Computed values

- H<sub>2</sub>Se on bare C54-phase TiSi<sub>2</sub>(001), adsorbed without dissociation, 0.64/nm²: rev-vdW-DF2 (remark: the thin slab distorts; the surface is metastable, as it has a lower form; at best metastable, as a reacted form is lower in r2SCAN+rVV10) min. d(Se–Ti), adsorbate Se to surface Ti 2.71 angstrom